Calculated properties

1. gallium mononitride (GaN) (P6_3mc), aluminum on the gallium sublattice at a threading screw dislocation with b = [0001], screw dislocation, b = [0001], line parallel to b, lowest-energy core configuration found, 1 defect per 10.4 Å of dislocation length: r²SCAN nearest-neighbour distance of Al in the bulk, charge state 0 1.89 Å, q_Löwdin(Al), bulk, defect charge 0 1.11 e, relaxation volume Ω_rel in the bulk for charge state 0 -2.0 Å³
2. elemental silicon (Si) (Fd-3m), Lomer edge dislocation with an Al interstitial, Burgers vector 1/2⟨110⟩, line along ⟨110⟩, glide plane (001), core structure: 5/7 ring, one defect per 15.4 Å of line: r²SCAN (remark: the crystal between the cell's cores is strongly sheared) d_NN(Al) at the dislocation core, q = -1 2.57 Å, q_Löwdin(Al) at the dislocation core, defect charge q = -1 0.06 e, distance of the lowest-energy site from the dislocation core centre, charge state -1 2.9 Å, excess Voronoi cell volume in the defect-free core at its preferred segregation site (charge state -1) 13.6 %
3. interstitially incorporated Al in amorphous Si2N2O, for q = +1, averaged over cells with only the lowest-energy site of each counted: r²SCAN (remark: this method missed its lab check; a learned potential made the glass; the guest binds to a flaw of the glass in some cells) nearest-neighbor distance of Al 1.78 Å
4. interstitially incorporated Al in amorphous ZnSnO3, for q = +3, averaged over cells with only the lowest-energy site of each counted: r²SCAN (remark: this method missed its lab check; a learned potential made the glass) nearest-neighbor distance of Al 1.78 Å
5. added Al atom in a-SiN:H (H content 20 at.%), for q = +3, averaged over cells with only the lowest-energy site of each counted: r²SCAN (remark: this method missed its lab check; the glass is a bond-switching model; the guest binds to a flaw of the glass in some cells) nearest-neighbor distance of Al 1.81 Å
6. interstitially incorporated Al in amorphous In2O3, for q = +3, averaged over cells with only the lowest-energy site of each counted: r²SCAN (remark: this method missed its lab check; a learned potential made the glass) nearest-neighbor distance of Al 1.79 Å
7. wolfram (W) (Im-3m), Al_W at a ⟨100⟩-type edge dislocation, slip vector ⟨100⟩ on (011), line sense along ⟨011⟩, one defect per 8.9 Å of dislocation length: PBEsol distance between Al and its closest neighboring atom at the core 2.55 Å, Löwdin charge on Al at the dislocation core -0.61 e, separation between the most favourable binding site and the centre of the dislocation core 1.7 Å, percentage excess in Voronoi volume at its preferred site in the pristine core -5.7 %
8. nickel monoaluminide (NiAl) (Pm-3m), Al_Ni at the (110) APB, shift vector 1/2[1-11], laterally offset from the ideal fault structure: r²SCAN shortest interatomic distance from Al at the site adjacent to the fault plane (closest site) 2.469 Å, net atomic charge of Al from Bader analysis, far from the fault 0.02 e, nearest-neighbor distance of Al far from the fault 2.591 Å, defect relaxation volume away from the fault, in the bulk-like region 6.6 Å³